DFT results

| compound | space group | system | theory | remark | result | measured |
|---|---|---|---|---|---|---|
| ferroelectric orthorhombic ZrO2 | - | - | PBEsol | - | K0 209 GPa | ZrO2 (ZrO2 type, 7-coordinated, P21/c): bulk modulus = 210 GPa |
| HfTiO4 | No. 109 | under 15 GPa | PBE | - | computed min. direct gap 2.586 eV | - |
| ThSbSe | No. 129 | - | PBEsol | without LO-TO splitting | highest Γ-point phonon frequency 175 cm-1 | - |
| B2 CuZr | - | under biaxial strain of -1.5% in the (111) plane | revPBE | - | electronic density of states near the Fermi level (within about 0.2 eV) 1.253 states/eV per atom; average electron speed at the Fermi level 3.053 10⁵ m/s; spin polarization ratio near the Fermi energy -9.04 %; maximum spin magnetic moment on a single atom 0.292 Bohr magnetons | - |
| VSnS4 | No. 156 | - | rVV10 | - | maximum spin magnetic moment on a single atom 1.086 Bohr magnetons | - |
| hexagonal WN | No. 187 | - | rSCAN | - | electronic density of states near the Fermi level (within about 0.2 eV) 0.495 states/eV per atom; average electron speed at the Fermi level 7.280 10⁵ m/s | - |
| CsCl-type RuAl | - | - | r²SCAN | - | electronic density of states near the Fermi level (within about 0.2 eV) 0.773 states/eV per atom; average electron speed at the Fermi level 5.695 10⁵ m/s | - |
| Li3BiS3 | R3c | at 20 GPa | HSE03 | - | computed min. direct gap 2.716 eV | - |
| Sr2TiBiO6 | Fm-3m | - | LDA | - | electronic density of states near the Fermi level (within about 0.2 eV) 0.194 states/eV per atom | - |
| InGa3As3Sb | Amm2 | +3% shear strain between [010] and [100] | SevenNet-0 (machine-learned potential) | - | elastic strain energy 1.147 meV atom⁻¹; shear stress 0.461 GPa | - |
| Li3Sb | Fm-3m | on the lattice of Li3Bi | PBEsol | - | Voigt–Reuss–Hill shear modulus 22.68 GPa; VRH Young's modulus 52.61 GPa; elastic modulus C11 37.43 GPa; elastic modulus C12 19.95 GPa; elastic modulus C44 42.01 GPa | - |
| SiGeCO6 | No. 3 | - | PBE | - | formation energy per atom -1.7 eV atom⁻¹ | - |
| ScTiN2 | No. 123 | under 15 GPa | r²SCAN | without LO-TO splitting | highest Γ-point phonon frequency 652 cm-1 | - |
| Co3Ni2Cu | No. 164 | - | PBE | - | formation energy per atom 0.0 eV atom⁻¹ | - |
| Ni3Ag3Sn2 | No. 25 | - | PBE | - | maximum distance from Ni to its first-shell neighbors 3.234 Å | - |
| YAl3O6 | No. 6 | - | MACE-MPA-0 (machine-learned potential) | - | Voigt–Reuss–Hill shear modulus 52.60 GPa; VRH Young's modulus 137.6 GPa; Poisson's ratio (Voigt–Reuss–Hill average) 0.307; vL (polycrystal) 6.967 km s⁻¹; shear sound speed (polycrystalline) 3.674 km s⁻¹; Debye characteristic temperature from elastic data 544.5 K | - |